ordered GaSb0.75As0.25 (space group #8) by r²SCAN -> average distance from As to its 4 nearest neighbors 2.523 Å, average distance from Sb to its 4 nearest neighbors 2.636 Å
AgGeSiAsP2 (space group #1) by GGA-PBEsol -> average distance from As to its 4 nearest neighbors 2.458 Å
CdIn2GeSbAs3 (space group Cm) by GGA-PBEsol -> average distance from As to its 4 nearest neighbors 2.599 Å, average distance from Sb to its 4 nearest neighbors 2.745 Å
Ba2Mn2Ni2SbAs3 (space group #5) by GGA-PBEsol -> average distance from As to its 4 nearest neighbors 2.381 Å, average distance from Sb to its 4 nearest neighbors 2.544 Å
In4AsPSb2 (space group #8) by r²SCAN -> average distance from As to its 4 nearest neighbors 2.660 Å, average distance from P to its 4 nearest neighbors 2.603 Å
Co2SbAsS2 (space group #4) by HSE -> average distance from As to its 4 nearest neighbors 2.387 Å, average distance from Sb to its 4 nearest neighbors 2.458 Å
In4AlAs2NSb2 (space group #8) by r²SCAN -> average distance from As to its 4 nearest neighbors 2.618 Å, average distance from N to its 4 nearest neighbors 2.212 Å
Ru3As7P5 (space group #1) by HSE -> average distance from As to its 4 nearest neighbors 2.406 Å
ordered MnAs3.5P0.5 (space group #1) by r²SCAN -> average distance from As to its 4 nearest neighbors 2.425 Å
B2AsP (space group #8) by HSE -> average distance from As to its 4 nearest neighbors 2.045 Å, average distance from P to its 4 nearest neighbors 1.981 Å
Mg2Ge2PBi2As (space group C2) by r²SCAN -> average distance from As to its 4 nearest neighbors 2.577 Å, average distance from Bi to its 4 nearest neighbors 2.780 Å
In2Ga2As2PSb (space group Cmm2) by r²SCAN -> average distance from As to its 4 nearest neighbors 2.569 Å
Cd2Si2PAs3 (space group C2) by HSE -> average distance from As to its 4 nearest neighbors 2.505 Å
Ba2Rh4Ge2AsP (space group #38) by r²SCAN -> average distance from As to its 4 nearest neighbors 2.428 Å
Sr2Ag2AsPO8 (space group #38) by r²SCAN (remark: doubtful: two programs disagree under PBEsol) -> average distance from As to its 4 nearest neighbors 1.691 Å
Ga3AlSb2As2 (space group Amm2) by r²SCAN -> average distance from As to its 4 nearest neighbors 2.501 Å
Ga6P3Sb2As (space group #8) by HSE -> average distance from As to its 4 nearest neighbors 2.467 Å, average distance from Sb to its 4 nearest neighbors 2.609 Å
ordered GaAs0.5P0.5 (space group #8) by r²SCAN -> average distance from As to its 4 nearest neighbors 2.435 Å, average distance from P to its 4 nearest neighbors 2.379 Å
Al7P4Sb2As (space group #1) by r²SCAN -> average distance from As to its 4 nearest neighbors 2.466 Å
Cd2Si2As3N (space group #5) by GGA-PBEsol -> average distance from As to its 4 nearest neighbors 2.496 Å, average distance from N to its 4 nearest neighbors 2.056 Å
Be2Ge2PAs3 (space group #5) by r²SCAN -> average distance from As to its 4 nearest neighbors 2.341 Å